Computed values

| crystal | symmetry | method | result | lab value |
|---|---|---|---|---|
| tetragonal MgMn2AuN | #123 | r2SCAN meta-GGA | plasma frequency ωp 5.26 eV; RMS Fermi velocity 6.53 ×10⁵ m/s; resistivity–mean free path product (ρλ) 12.2 ×10⁻¹⁶ Ω m²; minimum plasma energy ħω_p 5.03 eV; ωp,max 5.69 eV; resistivity–mean free path product along the best axis 10.9 ×10⁻¹⁶ Ω m² | - |
| rhombohedral Sc4PdCu2Zn | #166 | r2SCAN meta-GGA | mean Bader atomic volume of scandium 11.6 Å^3; mean Bader atomic volume of palladium 27.1 Å^3; mean Bader atomic volume of copper 22.1 Å^3; mean Bader atomic volume of zinc 23.0 Å^3 | - |
| Na3Er3ZrS8 | R-3m | r2SCAN meta-GGA | me* (DOS) 0.86 mₑ; Nc at 300 K 2e+19 cm^-3; energy difference between the first and second conduction bands 0.07 eV; effective mass of a hole (m*h) 0.88 mₑ; DOS effective mass m*_DOS (holes) 2.1 mₑ; effective valence band density of states (300 K) 7.7e+19 cm^-3 | - |
| hexagonal KSc2InS4 | #187 | r2SCAN meta-GGA | me* (DOS) 2.1 mₑ; Nc at 300 K 7.7e+19 cm^-3; energy difference between the first and second conduction bands 0.02 eV; effective mass of a hole (m*h) 0.83 mₑ; DOS effective mass m*_DOS (holes) 1.7 mₑ; effective valence band density of states (300 K) 5.5e+19 cm^-3 | - |
| NdCuOTe | P4/nmm | r2SCAN meta-GGA | electron occupation of the 5s subshell per tellurium atom 1.7; VBM-referenced center of mass of the occupied Te 5s partial DOS -11.85 eV; electron occupation of the 5p subshell per tellurium atom 4.8; VBM-referenced center of mass of the occupied Te 5p partial DOS -3.38 eV | - |
| hexagonal HfPdSi | #189 | r2SCAN meta-GGA | mean Bader atomic volume of hafnium 13.5 Å^3; mean Bader atomic volume of palladium 18.3 Å^3; mean Bader atomic volume of silicon 16.5 Å^3 | - |
| TiW4B6 | Cmmm | r2SCAN meta-GGA | unscreened Drude ħω_p 5.49 eV; unscreened plasma energy (minimum over polarisation directions) 4.68 eV; LSPR quality factor −ε′/ε″ (λ = 633 nm) 0.41; solar-weighted absorptance of an optically thick sample 34 %; luminous transmittance T_lum for a 10 nm thin film 22 %; spectral width of the hyperbolic regime 0.00 eV | - |
| ZrNi6Ga | P4/mmm | r2SCAN meta-GGA | Im ε_inter at ħω = 3 eV 15; Im ε_inter at ħω = 5 eV 7.7 | - |
| AlPSe4 | I222 | r2SCAN+rVV10 | electron effective mass 0.74 mₑ | - |
| Ag2Au3S3 | C2 | r2SCAN+rVV10 | density of states at the Fermi level 0.49 per eV per atom | - |
| rhombohedral BaRu3O12 | #161 | r2SCAN meta-GGA | absolute value of eQV_zz/h at the ruthenium nucleus 114 MHz; highest zero-field quadrupole resonance frequency of the Ru nuclei 32.9 MHz | - |
| tetragonal Pd5InAl2 | #139 | r2SCAN meta-GGA | electron occupation of the 3p subshell per aluminum atom 2.1; Al 3p-band center vs. EF (occupied states) -4.42 eV | - |
| tetragonal La5GeTe4 | #87 | r2SCAN+rVV10 | L* (CIELAB colour) 58; a* coordinate in CIELAB color space 1; CIELAB b* 0.00; CIELAB chroma 1 | - |
| orthorhombic NaCoF3 | #63 | HSE06 hybrid DFT | magnitude of the largest Co magnetic moment within atomic spheres 2.65 μB | NaCoF3 (Pnma): ordered moment = 3.4 μB (for Co, 4.2 K) |
| orthorhombic HfNiRuZn | #47 | r2SCAN meta-GGA | electron occupation of the 3d subshell per zinc atom 9.9; Zn 3d-band center vs. EF (occupied states) -7.44 eV | - |
| hexagonal Hf6AuSb2 | #189 | r2SCAN meta-GGA | electron occupation of the 5d subshell per hafnium atom 3.2; Hf 5d-band center vs. EF (occupied states) -2.03 eV; electron occupation of the 5d subshell per gold atom 9.3; Au 5d-band center vs. EF (occupied states) -6.18 eV; electron occupation of the 5s subshell per antimony atom 1.4; Sb 5s-band center vs. EF (occupied states) -10.66 eV | - |